Simulation summary

According to HSE06-D3(BJ)//r2SCAN+rVV10 with a CCSD(T) cluster correction, the reaction O-H* + SiF4 → O-SiF3* + HF (first ligand exchange) on α-cristobalite SiO2(101) with 4.9 single silanols per nm² (1.63 nm² cell) (remark: r2SCAN+rVV10 missed its lab check on barriers) has an activation energy Ea measured from the adsorbed state of 1.00 eV, an E(TS) − E(separated reactants) of 0.70 eV, a backward activation energy from the adsorbed product complex of 0.99 eV and an overall ΔE‡ including the desorption step (greatest rise from any state to any that follows it) of 1.00 eV.

At the LDA level, perovskite (SrHfO₃)_8 containing 1 substitutional Zn at Sr positions (stress-free, space group Pm, pseudocubic axes a ≤ b ≤ c) (remark: not checked against measurements) shows a length of lattice vector a of 4.017 Å, a unit-cell dimension b of 4.024 Å, a cell parameter along the c axis of 4.026 Å, a volume per f.u. of 65.07 Å³, an avg. ∠M–X–M (X = anion linking MX₆ octahedra) of 153.1 deg and a max. cell-angle deviation from 90° of 1.0 deg.

According to r²SCAN, interstitial O (Oᵢ) diffusion in Ta₄N₅ (I4/m, #87) (highest saddle for diffusion along [001], O coordinated by 1 N, host N off lattice sites) has a shortest O-N interatomic distance of 1.36 Å, an O–vacancy distance (vacancy on the nearest ideal N site) of 0.75 Å and an O hop length of 1.09 Å.

At the r2SCAN+rVV10//rev-vdW-DF2 level, the reaction Ni(dmap)2* + H* → Ni(dmap)* + Hdmap* on Al-terminated Ni2Al3(10-11) (Hdmap: 1-dimethylamino-2-propanol, dmap: 1-dimethylamino-2-propoxide) (remark: this method puts whole depositions too far uphill) shows a ΔEr (each adsorbed species calculated separately) of 0.94 eV.

At the HSE06 level, the Hf–Hf complex (Hf_Ge–Hf_Ge) in α-quartz GeO₂ (charge +1, spin 1/2, about C1 symmetry, nucleus: O with 1 Ge at 1.74 Å and 1 Hf at 1.94 Å, 2.54 Å from the atom with the most spin) (remark: a lower, rearranged state exists) shows a ¹⁷O A-tensor eigenvalue of smallest magnitude of -4.46 MHz, a principal component of A(¹⁷O) with the second-largest magnitude of -4.73 MHz, a largest-magnitude principal value of the ¹⁷O hyperfine tensor of -55.3 MHz and a core spin-polarisation contribution to A_iso(¹⁷O) of 14.2 MHz.

At the LC-ωPBE-D3(BJ)/SMD//B3LYP-D4 level, the cleavage of the Si–N bond of the silicon nitride cluster model SiF₃-N(SiH₃)₂ by HF in aqueous solution (2 extra explicit H2O, [etchant] = 1 M, associative pathway) (remark: this method missed its lab check) shows a complexation free energy at 25 °C (reactant complex minus separated reactants) of 31.6 kJ/mol, a free energy of TS1 (Si–F formation with H transfer) relative to the isolated reactants at 25 °C of 35.1 kJ/mol, a free energy of intermediate 1 (adduct) at 25 °C with respect to the separated reactants of 14.9 kJ/mol, a free energy of the second transition state (2 hydrogen transfers) with respect to the isolated reactants at 25 °C of 27.1 kJ/mol, a free energy of intermediate 2 (an adduct) with respect to the isolated reactants at 25 °C of 3.5 kJ/mol and a Gibbs free energy of TS3 (Si-O bond formation) relative to the separated reactants at 25 °C of 17.5 kJ/mol.

At the r²SCAN level, an O atom (bonded to 3 In and 1 Zn; 3.06 Å from the defect) at interstitial H (charge -1; as H on metal; nearest metals In at 1.8 Å, In at 2.1 Å, In at 2.8 Å, In at 3.1 Å and In at 3.2 Å) in amorphous In-Zn oxide (In:Zn = 5:1) (remark: not checked against measurements; a learned potential made the glass; usually not the lowest form at this charge; without the cell's charged background, about 0.2 eV higher per unit of positive charge; with the core hole its sign may differ) shows an initial-state O 1s binding energy relative to the average for oxygen in the defect-free film of 0.03 eV and a defect-induced initial-state shift in the O 1s binding energy of the same atom of 0.00 eV.

According to transition-state theory on HSE06//r2SCAN+rVV10 with r2SCAN+rVV10's prefactor, an individual iron adatom on the surface of monolayer 1T-SnS₂ (remark: the same calculation in r2SCAN+rVV10 missed its lab check on barriers; the program warned about an electronic state; may depend on the cell and k-mesh; assumes that the spin changes freely along the path) has a per-path rate constant for hopping in the lowest-barrier direction at 25 °C of 75000 s⁻¹, a per-path rate constant for hopping in the lowest-barrier direction at 100 °C of 2.9e+06 s⁻¹, a per-path rate constant for hopping in the lowest-barrier direction at 250 °C of 1.9e+08 s⁻¹ and a per-path rate constant for hopping in the lowest-barrier direction at 400 °C of 2e+09 s⁻¹.

According to r²SCAN, an O atom (bonded to 1 In, 1 Ga and 2 Zn; 2.75 Å from the defect) at an O vacancy holding two H (charge 0; as two H on metals; the missing O was bonded to 2 In and 2 Zn; nearest metals Zn at 1.8 Å, In at 2.2 Å, In at 2.4 Å, Zn at 2.6 Å and Ga at 3.3 Å) in amorphous In-Ga-Zn oxide (In:Ga:Zn = 1:1:2) (remark: not checked against measurements; a learned potential made the glass; with the core hole its sign may differ) has an initial-state O 1s binding energy relative to the average for oxygen in the defect-free film of 0.18 eV and a defect-induced initial-state shift in the O 1s binding energy of the same atom of 0.00 eV.

According to PBEsol, Sn on the As site (Sn_As) in ZB InAs (q = +1, spin state 2S = 2) (remark: rough, as its electronic state depends on the k-points) has a Sn–In interatomic distance (3 closest In neighbours) of 2.76 Å and an interatomic distance r(Sn–In) to the 4th closest In atom of 2.79 Å.

According to harmonic transition-state theory on optB88-vdW//rev-vdW-DF2, the formation of SiI₂* and iPr-amd* from SiI₂N(C(CH₃)(NCH(CH₃)₂))(CH(CH₃)₂)* on the CoSi₂(110) surface terminated by Co and Si atoms (iPr-amd: N,N'-diisopropylacetamidinate) (remark: the same calculation in rev-vdW-DF2 missed its lab check on barriers; further bonds break past the saddle) has a decadic logarithm of the forward rate coefficient in s⁻¹ at 200 °C of 4.5, a decadic logarithm of the forward rate coefficient in s⁻¹ at 300 °C of 5.9 and a decadic logarithm of the forward rate coefficient in s⁻¹ at 400 °C of 6.8.

At the ωB97M-V/SMD//B3LYP-D4 with no outer waters level, the complex ion [Ru(NH₃)₆(H₂O)]⁴⁺ dissolved in water (capped trigonal prism (CTP), spin singlet) shows a lowest Ru–N(ammine) Wiberg bond index of 0.44, a highest Ru-NH3 Wiberg bond index of 0.59 and a Wiberg bond index (WBI) of the Ru–water bond of 0.35.

At the LAK on r2SCAN geometries level, an O atom (bonded to 3 In and 1 Ga; 3.04 Å from the defect) at interstitial H (charge -1; as a hydroxyl; nearest metals Ga at 2.4 Å, In at 2.6 Å, In at 2.7 Å, In at 2.8 Å and In at 2.9 Å) in amorphous In-Ga oxide (In:Ga = 3:1) (remark: such values missed their lab check; a learned potential made the glass; metals trap two of the electrons, and in HSE06 such forms are almost never as stable as charge +1; includes a lasting rearrangement of the glass) shows a ¹⁷O quadrupolar coupling constant C_Q of -2.59 MHz.

At the HSE06 level, the Si–vacancy complex (Si_In–v_P) in zinc-blende InP (F4̄3m, #216) (charge +1, spin 1/2, about Cs symmetry, nucleus: In with 3 P at 2.59 to 2.67 Å and 1 In at 3.22 Å, 4.13 Å from the atom with the most spin, mean of 2 alike) shows a net spin within the atom's Voronoi cell of 0.025 electrons, a s-orbital spin population in the atom's PAW sphere of 0.008 electrons, a spin-up minus spin-down p occupation in the atom's PAW sphere of 0.007 electrons and a d-orbital spin population in the atom's PAW sphere of 0.003 electrons.

According to r²SCAN, an interstitial P atom (Pᵢ) in NbSi₂ (P6₂22, #180) (in equilibrium with P2 at 1 bar, compound phases excluded) (remark: not checked against measurements) has a base-10 logarithm of the solid solubility of phosphorus at 100 °C in atoms per matrix atom of -33.2, a base-10 logarithm of the solid solubility of phosphorus at 400 °C in atoms per matrix atom of -20.8 and a base-10 logarithm of the solid solubility of phosphorus at 800 °C in atoms per matrix atom of -15.0.

At the TASK level, substitutional nitrogen (N_O) near the interface in an amorphous Al₂O₃-on-In₃GaZn₂O₈ stack, both layers amorphous (0.1 Å from interface 1 in a-In₃GaZn₂O₈, coordinated by 1 Al, 1 Ga and 1 In) (remark: one site in one model; a metastable level in HSE06; the glass itself may hold the carrier; the same calculation in HSE06 missed its lab check) shows a (0/-1) charge transition level above the a-In₃GaZn₂O₈ VBM of 0.70 eV.

At the r²SCAN level, the N–Cu complex (N_O–Cuᵢ) in alpha-Al₂O₃ (R3̄c, #167) (defect charge +1, C1 point symmetry) shows an average N–Al bond length (2 bonds of the defect N, 80-site supercell, single k-point) of 1.903 Å and a total magnetic moment (spin contribution) of 1 μ_B.

According to TASK on r2SCAN geometries, Y-doped InP (F-43m, 6.1×10²⁰ cm⁻³, 3.12% of In sites substituted) (neutral dopants in a periodic supercell, lattice constants fixed at the undoped r2SCAN+rVV10 values, without SOC) (remark: not checked against measurements) has a mean energy of the Y d level in the conduction band relative to the VBM of 3.01 eV, a lowest energy of the yttrium d level in the conduction band, referenced to the top of the valence band of 2.89 eV, an Y d-level top in the CB (relative to VBM) of 3.18 eV, an electron occupancy of the resonant Y d level in the CB of 0.0 % and a proportion of the yttrium d level in the conduction band residing on yttrium of 32 %.

At the r²SCAN level, an O atom (neighbours Zn at 1.96 Å (which has 4 O), In at 2.12 Å (6 O), In at 2.22 Å (6 O), In at 2.32 Å (5 O); 2.15 Å from the defect) at an O vacancy (charge 0; the missing O was bonded to 3 In and 1 Zn; nearest metals In at 1.8 Å, Zn at 2.1 Å, In at 2.3 Å, In at 2.3 Å and Ga at 3.3 Å) in amorphous 2:1:1 indium-gallium-zinc oxide (remark: not checked against measurements; a learned potential made the glass; with the core hole its sign may differ) shows an initial-state O 1s binding energy relative to the average for oxygen in the defect-free film of -0.09 eV and a defect-induced initial-state shift in the O 1s binding energy of the same atom of 0.82 eV.

According to r²SCAN, Ca on Zr's site next to Ge on Zr's site in monoclinic ZrO2 (P21/c) (in its lowest form at each charge) (remark: not checked against measurements) has a P_min (q = -2, EF at VBM), lowest principal value of the elastic dipole tensor Pij (P > 0 for expansion) of -5.8 eV, a P2 (principal elastic dipole components ordered P1 ≤ P2 ≤ P3, positive = expansive), q = -2, EF = E_VBM of 4.7 eV and a largest principal value of the elastic dipole tensor in charge state -2 with the Fermi level at the VBM (positive for lattice expansion) of 14.9 eV.

According to HSE06, Nb on Hf's site next to Zr on Hf's site in monoclinic HfO2 (P21/c) (charge 0, spin 1/2, about C1 symmetry, nucleus: Nb with 7 O at 2.00 to 2.26 Å, part of the defect and with the most spin) (remark: transition-metal guests' couplings missed their lab check; the orbital term is left out, and may be large) has a dipolar ⁹³Nb hyperfine coupling T (A∥ = A_iso + 2T) of 108 MHz.

At the r²SCAN level, Ge (Fd-3m) with Zn on 1.56% of the Ge sites (6.8×10²⁰ cm⁻³) (periodic array of neutral dopants, at the undoped r2SCAN lattice, no spin-orbit coupling, conduction band edge taken at L) (remark: the same calculation in HSE06 missed its lab check) shows an increase in the optical gap ΔEg,opt (undoped host, rigid bands, equal hole density) of 0.923 eV, a conductivity effective mass of the undoped host with the same number of holes in the rigid-band model of 0.316 m_e and a ħω_p (unscreened, undoped host in the RBA, equal hole density) of 2.44 eV.

At the DD-PBE0 on HSE06 geometries level, the Ca–Ge complex (Ca_Al–Ge_Al) in w-AlN (charge +1, spin 1/2, about C1 symmetry, nucleus: Al with 4 N at 1.86 to 1.90 Å, 1.9 Å from the atom with the most spin, the lower in isotropic coupling's size of 2 such) shows a ²⁷Al CQ of 6.42 MHz and a net spin within the atom's Voronoi cell of -0.004 electrons.

At the DD-r2SCAN level, the Be–Ti complex (Be_Si–Ti_Si) in 4H-SiC (P6₃mc, #186) (Si(h) and Si(k) sites, total magnetization 2 μ_B (q = 0) and 1 μ_B (q = -1)) (remark: the spin is unsure; the carrier changes its orbital on the way; such barriers missed their lab check, and real ones can be far lower) shows a Marcus barrier for hole capture in charge state -1 of 0.01 eV.